BaFe2P2 (I4/mmm), (101) surface, ending in half a plane of Ba over Fe | DFT (r2SCAN) | moment within spheres of topmost atoms (Fe) 2.57 μB
KZn2(BO3)Cl2 (R32), O-site F | r²SCAN with HSE06 band edges | zero phonon line (hole capture at charge -1) 3.57 eV | relaxation energy (hole capture at charge -1) 1.20 eV | mean phonon energy (hole capture at charge -1) 55 meV | lower bound on the Huang Rhys factor (hole capture at charge -1) 21.7 | classical barrier to nonradiative capture (hole capture at charge -1) 1.18 eV | emission peak if radiative (hole capture at charge -1) 2.38 eV
Ni2W(CN)8(101) slab (I4/mcm), terminated by C over C (out of CN), N (out of CN) and N | DFT (r2SCAN) | work function 5.0 eV
Co-Ni compound Co7Ni (Fm-3m), (110) slab, terminated by 4 Co over Co3Ni | DFT (r2SCAN) | work function 4.5 eV
BaPt2P (I41/amd), (116) surface, ending in half a plane of Pt over BaPtP | r²SCAN+rVV10 | surface energy 1.0 J/m²
Sc-Nb compound Sc2Nb (C2/m), (001) slab, terminated by ScNb over ScNb | DFT (r2SCAN) | work function 3.9 eV
L12 HfAl3 (Pm-3m), (110) surface, ending in 2 Al over HfAl | DFT (r2SCAN) | work function 4.1 eV
Na2BeSiO4 (P21/c), antisite Be on the Si sublattice | r²SCAN with HSE06 band edges (remark: further charges may be stable) | unpaired electrons (charge -1) 1 | unpaired electrons (charge -2) 0.00